{"compound": "the gas-phase protolysis Ga(CH3)3 + (CH3)3CNH2 → Ga((CH3)3CNH)(CH3)2 + CH4", "method": "PW6B95-D3(BJ)//ωB97X-D3(BJ)", "Δ_rH(298 K) [kJ/mol]": -67.8}
{"compound": "MoSi₂", "space_group": "I4/mmm", "system": "point defect Ga_Mo, chemical-potential range limited by precipitation of the pure elements or by vacancies forming spontaneously, without other compounds as competing phases", "method": "optB86b-vdW on r2SCAN geometries", "remark": "not checked against measurements; may not be converged with the cell's size", "heat of solution of bulk gallium at the Mo-rich limit [eV]": 4.38, "heat of solution of bulk gallium at the Si-rich limit [eV]": 3.01}
{"compound": "gaseous WOBr3", "system": "name: tribromooxotungsten", "method": "binary-encounter-Bethe (BEB) theory on G0W0 levels//ωB97X-D3(BJ)", "remark": "not checked against measurements", "total electron-impact ionization cross section at 70 eV [Å²]": 18.5, "total electron-impact ionization cross section at 100 eV [Å²]": 17.6, "total electron-impact ionization cross section at 200 eV [Å²]": 13.6, "total electron-impact ionization cross section at 500 eV [Å²]": 7.82, "total electron-impact ionization cross section at 1000 eV [Å²]": 4.70}
{"compound": "V_W in the near-interface region of amorphous Al₂O₃ on a WSe₂ monolayer", "system": "3.2 Å into the monolayer WSe2 from interface 2, at a site bonded to 6 Se, Fermi level at the VBM of monolayer WSe2, against bcc W", "method": "r2SCAN+rVV10", "remark": "one site in one model; the carrier is trapped on other atoms nearby; not checked against measurements", "formation energy of the defect with charge q = -1 [eV]": 5.78, "formation energy of the defect with charge q = -2 [eV]": 6.65}